DFT results

[r2SCAN+rVV10] CoIn₃Al₈Sb₁₂ (P1): calculated band gap = 0.00 eV
[DFT-r2SCAN] NbGa3 (I4/mmm), dilute Tl solute: heat of solution of Tl on Nb's site = 3.70 eV, heat of solution of Tl on Nb's site at saturation = 3.70 eV, change of volume by one atom of Tl on Nb's site = 18.3 Å³, binding energy of Tl on Nb's site with a vacancy = -0.22 eV
[DFT-r2SCAN] CaMg₈Pd₄ (I4/mmm): calculated band gap = 0.00 eV
[DFT-r2SCAN] Ti₂Ga₂Al(121) slab (P4/m): surface energy = 1.59 J/m2
[DFT-r2SCAN] Sc₆SiS₅(101̄) slab (C2/m): work function = 2.99 eV
[DFT-r2SCAN] Ag₂BeGeS₄ (I4̄): volume = 19.8 Å³/atom
[DFT-PBEsol] MgNi₃Rh₃P₄(112̄1) slab (P6̄m2), treated as non-magnetic: surface energy = 1.55 J/m2
[DFT-r2SCAN] cubic Laves phase erbium dialuminide(111) slab: surface energy = 1.43 J/m2